According to r2SCAN, a (11-20) slab of Bi<sub>2</sub>SnHg (parent-cubic {110} orientation, thickness of about 9 Å, with replacement of the outermost mercury by cadmium) (remark: doubtful) has a near-Fermi-level density of states (DOS, window half-width ≈ 0.2 eV) of 0.532 states/eV per atom.

At the GAM level, a two-dimensional crystal of In<sub>4</sub>TeSe<sub>2</sub>S (remark: doubtful) shows an ionization potential (IP) of 5.79 eV.

At the PBEsol level, the (101) surface plane of Ir<sub>2</sub>V (space group No. 141) (film 3.7 angstroms in thickness) shows a net spin moment of 0.00 Bohr magnetons per atom.

At the r2SCAN+D3(BJ) level, GaIn<sub>2</sub>Bi<sub>2</sub>SbSe<sub>9</sub> (space group No. 8) (remark: doubtful: the cells may differ in a second way, such as a distortion that only some of them made, so their differences needn't come from the stated change) shows a calculated bandgap of 0.63 eV.